DFT results

ScGaBr (P-3m1, no. 164) / r2SCAN+rVV10 / MFP below which phonons contribute 50% of κ_lat at 300 K (r²SCAN, BTE) 36.2 nm / 4ph scattering rate Γ_4ph normalised by the total rate for heat-carrying modes at 300 K (BTE with r2SCAN force constants) 6.0 %
Sr2Ag2ZrS5 (C2/m) / r2SCAN / formation energy per atom -1.56 eV/atom
antifluorite Mg2Ge (Fm-3m) / HSE06 / calculated electronic band gap 0.51 eV [expt.: band gap 0.54 eV (antifluorite, 298 K)]
NOBr (Pnma, no. 62) / optB86b-vdW / magnetic moment per atom 0.00 μ_B/atom
ZnGa3ON3 (P1, no. 1) / r2SCAN with the gap of HSE06, with independent particles / imaginary refractive index k of the film at 365 nm 0.21 / n (film, λ = 365 nm) 2.36
Ho2HgPb3(131) surface (Cmmm, no. 65) / r2SCAN / work function Φ 3.80 eV
La2Au (Pnma) / r2SCAN, with independent particles / imaginary refractive index k of the film at 248 nm 1.63 / n (film, λ = 248 nm) 1.65
GaS (R-3m, no. 166) / r2SCAN+D4 / calculated difference between the minimum direct gap and the fundamental band gap of the freestanding monolayer 0.10 eV / monolayer ionization potential 6.43 eV / vacuum-level shift from one side of a freestanding layer to the other 0.00 eV / calculated ΔEg (free-standing 1L − bulk) 0.99 eV / net sheet magnetisation of a free-standing layer 0 μB per nm²